Simulation summary

IrCuAl2 (space group Cmme), (110) surface, 6.5 Å film
functional: r²SCAN+SOC
remark: doubtful: it includes the strain energy of another functional's geometry
surface energy: 1.80 J/m²

Mg4Se3Te (space group No. 8), selenium-site antimony (site 1 of 3), under -1.5% of biaxial strain in the (001) plane ({10-11} on the underlying hexagonal axes), 8.33% Sb
functional: PBEsol
cell spin magnetic moment: 1 μB
maximum local spin moment: 0.251 μB

scandium indium gallium nitride Sc2InGaN4 (space group No. 10)
functional: PBE
calculated width of the largest electronic gap close to EF: 1.585 eV
calculated HOMO-LUMO gap: 1.585 eV

Tl4Se3S (space group No. 42)
functional: PBEsol
highest zone-center phonon frequency of the computed cell: 254.7 cm-1
TlSe–TlS mixing energy (I4/mcm endmembers as reference): 2.865 meV atom⁻¹

B33 ZrNi, (110) slab, 6.3 Å film
functional: PBE
mean nearest-neighbor separation: 2.576 angstrom
film thickness (nucleus to nucleus): 5.042 angstrom
minimum nearest-neighbour distance: 2.538 angstrom

Co3Al2Fe intermetallic (space group No. 164)
functional: PBE
DOS within ~0.4 eV of EF: 0.435 states/eV per atom
spin polarization near the Fermi level: 17.99 %
maximum local spin moment: 2.699 μB
polarization-averaged intraband plasma energy: 3.792 eV
Drude ħω_p (ab-plane component): 4.074 eV
Drude ħω_p (c-axis component): 3.153 eV

marcasite-type FeSe2 (space group Pnnm), neutral Fe vacancy, 24-atom cell
functional: PBE
remark: doubtful
mean outward relaxation of the nearest neighbours around the defect: 0.040 angstrom
largest displacement of a host atom: 0.068 angstrom

Y2PtPdBi2 intermetallic (space group No. 160)
functional: PBEsol
cell length a: 4.692 angstrom
unit cell dimension c: 22.95 angstrom
mass density: 10.22 g cm⁻³
mean nearest-neighbor separation: 2.862 angstrom
minimum nearest-neighbour distance: 2.853 angstrom

Rh2CoNiTi2Al2 (space group No. 65)
functional: LDA
remark: doubtful: it includes the strain energy of another functional's geometry
heat of formation: -0.75 eV per atom

indium gallium aluminum oxide InGaAl2O6 (space group No. 164), (10-10) slab, 5.5 Å film
functional: PBE
E_vac − E_CBM: 4.52 eV

Li3Cl2I (space group No. 139), (110) slab, 8.2 Å film
functional: r2SCAN
calculated E_gap: 5.70 eV

MnFe2Co4Ni5 intermetallic (space group No. 47), cobalt-site copper (next to 4 Fe and 8 Ni), 25% Cu
functional: PBE
DOS within ~0.4 eV of EF: 0.982 states/eV per atom
spin polarization near the Fermi level: -22.54 %
cell spin magnetic moment: 15.05 μB
maximum local spin moment: 2.763 μB